Calculated properties

r2SCAN ΔSCF predicts that a Ga atom (with a share of the trapped electrons; neighbours O at 1.86, 1.88 and 1.89 Å; nearest metal In at 2.74 Å; 1.31 Å from the defect) at an O vacancy with one H 3.6 Å away (charge -1; as H on metal; the missing O was bonded to 3 In and 1 Ga; the metals nearest to the vacant site are Ga at 1.3 Å, In at 1.7 Å, In at 2.6 Å, In at 2.6 Å and In at 3.7 Å) in a-InGaO (In:Ga = 3:1) (remark: not checked against measurements; a learned potential made the glass; metals trap two of the electrons, and in HSE06 such forms are almost never as stable as charge +1; without the cell's charged background, about 0.2 eV higher per unit of positive charge) has a ΔBE(Ga 2p) relative to the Ga mean in the defect-free film of -0.11 eV.
transition-state theory on PBEsol gives a single In atom adsorbed at the B step edge (triangular microfacet) of Hf(0001) (remark: the same calculation in r2SCAN+rVV10 missed its lab check on barriers; the prefactor is assumed, and may be tenfold off) a frequency per pathway of exchange descent at the step edge at 25 °C of 1e+07 s⁻¹, a frequency per pathway of exchange descent at the step edge at 100 °C of 1.2e+08 s⁻¹, a frequency per pathway of exchange descent at the step edge at 250 °C of 2.1e+09 s⁻¹ and a frequency per pathway of exchange descent at the step edge at 400 °C of 1e+10 s⁻¹.
DFT-r2SCAN gives the nitrogen-yttrium pair (NO–YZr) in ordered Hf0.5Zr0.5O2 [Pc] (polar orthorhombic phase, Hf and Zr in alternate (001) planes, charge 0, at a 3-fold site of O, C1 symmetry, local vibrational mode: the only one) (remark: its lab check passed, but had no case like this; may lie within the host's longitudinal optical band) a ν_harm(¹⁵N) − ν_harm(¹⁴N) for isotopic substitution of the defect N of -14.8 cm^-1 and a ¹⁶O → ¹⁸O isotope shift of the harmonic frequency for an O atom 1.55 Å from the defect N atom of -10.6 cm^-1.
r2SCAN on HSE06 geometries gives Sc on Ga's site next to interstitial N in wurtzite GaN [P63mc] (charge 0, spin 1/2, about C1 symmetry, nucleus: Ga with 4 N at 1.92 to 1.94 Å, 2.75 Å from the atom with the most spin) (remark: the isotropic part lacks core polarization; in a test radical the isotropic part was over 25% off the all-electron value) a gallium-69 contact hyperfine constant of 176 MHz and an axial hyperfine coupling constant b of ⁶⁹Ga (with A∥ = a + 2b) of 18.4 MHz.
LAK on r2SCAN geometries gives orthorhombic Pmc2₁ MgZnO2 with W at 1.3×10²¹ cm⁻³ on 6.25% of Zn sites (ordered alloy, periodic array of neutral dopants, at the undoped r2SCAN lattice, site symmetry 1, no spin-orbit coupling) (remark: not checked against measurements; another form is close in energy, and other methods may prefer it) a computed average energy of the lowest majority-spin W d gap state above the VB edge of 1.77 eV, a computed bottom of the lowest majority-spin W d level in the gap (above the valence band edge) of 1.62 eV, a computed top of the lowest majority-spin W d level in the gap above the valence band edge of 1.93 eV, an occupation of the lowest majority-spin W d level in the band gap of 100 % and a share on W of the lowest majority-spin W d level in the gap of 60 %.
HSE06-D3//r2SCAN+rVV10 predicts that EtSH adsorbed on bare 4H-SiC(11-20) (coverage 0.93 per nm², reacted: split into C2H5S (on Si) and H (on C), 1 S-H bond opened) (remark: the same calculation in r2SCAN+rVV10 missed its lab check; other products may be lower) has a reactive adsorption energy E_ads vs. gas-phase adsorbate (more negative = stronger binding) of -3.36 eV.
RPBE//r2SCAN+rVV10 predicts that the etch step CCl4(g) → CCl3 (on 2 Mg) + Cl (on 2 Mg), where the CCl3 is held only through its Cl, with no bond from its C to the surface (CCl4 breaking its C-Cl bond) on bare MgO(100) (1.41 nm² cell) (remark: not checked against measurements; a far lower form of the product probably exists) has a relative energy of the product (separated reactants = 0) of 1.73 eV.
r2SCAN-D4//ωB97X-D3(BJ) gives the product complex of the gas-phase ligand exchange MoCl5 + Al(N(CH3)2)3 → Mo(N(CH3)2)Cl4 + Al(N(CH3)2)2Cl (doublet) (remark: not checked against measurements) a H_rel (298 K, separated reactants as zero) of -232.7 kJ mol⁻¹.
r2SCAN-D4//ωB97X-D3(BJ) predicts that gaseous NiH(iPr-amd) (name: (N,N'-diisopropylacetamidinato)hydridonickel) (remark: the singlet is spin-contaminated, so the true gap may differ much) has an electronic energy of the singlet state with respect to the triplet state of 0.24 eV.
RPBE at r2SCAN's lattice predicts that an oxygen self-interstitial (O_i) in bixbyite In2O3 [Ia-3] (charge -2, C3 symmetry, local vibrational mode: the 2nd highest of 3, mostly of atoms other than the defect's O) (remark: its lab check passed, but had no case like this) has a vibrational wavenumber in the harmonic approximation using a cell with 80 sites and a single k point of 686 cm^-1.
PBEsol ΔSCF on HSE06 geometries gives an O atom (bonded to 2 Al at 1.76 to 1.79 Å and 1 Ga at 2.06 Å; 2.5 Å from the defect's centre; 1.1 Å into the amorphous Al2O3 from the interface at the Ga face (0001) of Al0.25Ga0.75N) at an O vacancy (charge +2; 3.0 Å into the amorphous Al2O3 from the interface at the Ga face (0001) of Al0.25Ga0.75N) in a stack of Al2O3/Al0.25Ga0.75N(0001) (remark: atoms' shifts narrowly missed their lab check; one small model of the interface; the glass has partly ordered) an O 1s chemical shift from the average binding energy in the bulk-like region of the amorphous Al2O3 in the absence of the defect of 0.81 eV, an initial-state component of the O 1s binding-energy shift, referenced to the average peak position inside the pristine a-Al2O3 of 1.22 eV and a total minus initial-state O 1s BE shift, both measured from the mean line inside the amorphous Al2O3 with the defect absent of -0.41 eV.
PBE0-D3(BJ)/SMD//B3LYP-D4 gives the process Si(CH3)2(OSiH3)(CH2CH2CF3) + H2O → Si(OH)(CH3)2(CH2CH2CF3) + SiH3(OH) in the aqueous phase (1 mol dm⁻³ in pure water, undissociated forms, no explicit solvent) (remark: checked against only a few measurements) a ΔG_rxn at 25 °C of 10.0 kJ mol⁻¹.